DFT results

zinc tungstate (ZnWO4) (#13), point defect Bi_W, 1 out of 8 | r²SCAN (remark: doubtful: two programs disagree under PBEsol) | substitution energy E_sub: 8.17 eV
tantalum carbide (TaC) (#194) | r²SCAN | lattice parameter a: 3.138 angstrom | c: 5.511 angstrom
HfSSe (#8) | r2SCAN+rVV10+SOC (remark: doubtful: it includes the strain energy of another functional's geometry) | formation energy from the elements: -1.71 eV per atom
ordered Sc0.75In0.25N (#65), point defect In_Sc^0 (site 3 of 3), 32 atoms per supercell, pure elements as reference | HSE (remark: doubtful: it includes the strain energy of another functional's geometry) | defect formation enthalpy ΔHf: 4.77 eV
niobium(III) oxide (Nb2O3) (#15), (100)-oriented surface, 8.2 Å thin film | SevenNet-l3i5 (machine-learned potential) | γ_surf: 1.00 J/m²
TaRh2Al (#139) | DFT-LDA (remark: doubtful: it includes the strain energy of another functional's geometry) | formation energy from the elements: -0.75 eV per atom
LiO2 (Pbca), (100) surface, 7.7 Å film | r²SCAN | work function Φ: 5.70 eV
ScGaO3 (#15), point defect H_O (next to 1 Ga and 2 Sc), 1 out of 24 | r2SCAN+D3(BJ) | calculated widest band gap in the vicinity of the Fermi level: 3.280 eV | calculated gap between the highest occupied and lowest unoccupied levels: 0.692 eV
ordered Mg0.5Cd0.25Hg0.25Se (#82) | PET-OMAD-S (machine-learned potential) | formation energy from the elements: -0.79 eV per atom
Y2Pd2Ga3 (#12), point defect V_Ga^0 (6-fold site), 28 atoms per supercell, pure elements as reference | r²SCAN | defect formation enthalpy ΔHf: 1.91 eV
MgNi5Te6 (P-31m) | r²SCAN | formation energy from the elements: -0.18 eV per atom
Y4ScSe7 (#8), point defect V_Y^0 (site 2 of 4), periodic cell with 36 atoms | r²SCAN | average outward displacement of the defect's nearest neighbors: 0.034 angstrom | largest host-atom relaxation distance: 0.216 angstrom
Ba2MgPd4Sb3 (#115) | r2SCAN+SOC | electronic density of states near the Fermi level (within about 0.4 eV): 0.445 states/eV per atom
Bi5SbS4Te5 (#8), two-dimensional (2D) nanosheet, 1L | HISS+SOC | CBM effective mass: 0.16 m_e
Ru3Te8 (#148), point defect V_Ru^0, supercell size: 33 atoms, chemical potential limit: Ru-rich | r²SCAN | defect formation enthalpy ΔHf: 1.30 eV
Pd5AuCu2 (I4/mmm), Ni substituting for Cu, 1 in 8 | r2SCAN+rVV10 (remark: doubtful) | total magnetic moment per cell: 1.967 Bohr magnetons
(010)-oriented Ti4Ni2P3 surface (#38), 10.7 Å thin film | HSEsol | electronic density of states near the Fermi level (within about 0.2 eV): 0.502 states/eV per atom
ordered CuGaS0.5Te1.5 (#5) | r²SCAN | lattice parameter a: 12.94 angstrom | lattice parameter b: 5.869 angstrom | c: 5.851 angstrom
TaCoSi (#62), point defect V_Ta^0, periodic cell with 24 atoms | AM05 | electronic density of states near the Fermi level (within about 0.4 eV): 0.637 states/eV per atom
W5RuPt4 (#123) | GGA-PBEsol | softest optical mode frequency at q = 0 (negative if unstable): 50.29 cm^-1
(110)-oriented Ba2Al surface (#12), 8.8 Å thin film | HSE (remark: doubtful: it includes the strain energy of another functional's geometry) | γ_surf: 0.31 J/m²
Hf2Ni2Ga, slab model of the (101) surface, slab thickness of about 12 Å, indexed in the ordered cell, Ni atoms nearest the surface replaced with Fe | GGA-PBEsol | net magnetic moment μ: 0.09 μB/atom
Zn2Ge3O8 (C2/m), (100) surface, 4.8 Å film | HSE | mean NN distance: 1.871 angstrom | slab thickness d between the centres of the outermost atoms: 3.016 angstrom | minimum distance between any two atoms: 1.862 angstrom
Ca2Pd2Au3 (#12) | HISS | calculated energy gap: 0.00 eV
BaCuP2O7 (#2), point defect Lu_Ba, 1 out of 4 | HSE12 | calculated widest band gap in the vicinity of the Fermi level: 1.771 eV | calculated gap between the highest occupied and lowest unoccupied levels: 0.399 eV | total magnetic moment per cell: 3 Bohr magnetons | maximum local spin moment: 0.819 Bohr magnetons
ZrNbZn6 (#123), point defect V_Zr^0, 32 atoms per supercell, pure elements as reference | vdW-DF (remark: doubtful: it includes the strain energy of another functional's geometry) | defect formation enthalpy ΔHf: 2.42 eV
MnFe3Co2SnSi (#115) | GGA-PBEsol | electronic density of states near the Fermi level (within about 0.4 eV): 0.779 states/eV per atom | maximum local spin moment: 2.791 Bohr magnetons | Mn4Co2SnSi–Fe4Co2SnSi mixing energy (P-4m2 endmembers as reference): -4.519 meV atom⁻¹
CdSn4Te5 (#139) | PET-OMat-S (machine-learned potential) | formation energy from the elements: -0.29 eV per atom
TaPt2Se5Te (Cm) | r2SCAN+D3(BJ) | mean atomic volume: 22.5 Å³ per atom
ordered Li2Ba0.5Sr0.5O2 (#12) | RPA@r2SCAN (remark: doubtful: it includes the strain energy of another functional's geometry) | formation energy from the elements: -2.28 eV per atom
(11-20)-oriented CoAg3Cu2 surface (#156), 6.8 Å thin film | BEEF-vdW (remark: doubtful: it includes the strain energy of another functional's geometry) | γ_surf: 0.91 J/m²
β-CsBiS2, point defect V_Cs^0, periodic cell with 32 atoms | MS0 | total magnetic moment per cell: 0.998 Bohr magnetons | maximum local spin moment: 0.117 Bohr magnetons